Calculated properties

C₃≡Si• centre near the nitrided SiO2/4H-SiC interfaces on the polar faces, 0.7 Å into the 4H-SiC from interface 1, the Si face, (0001), of 4H-SiC against nitrided SiO2, total charge +1, reaction: Si-H + H in a bond of the channel → bare Si + H2 | HSE (remark: one path at one site in one model; the bonds that change differ from those named; this method missed its lab check) | energy barrier from the initial state to the transition state 0.64 eV | energy of the transition state relative to the final state 1.11 eV | reaction energy, ΔE -0.47 eV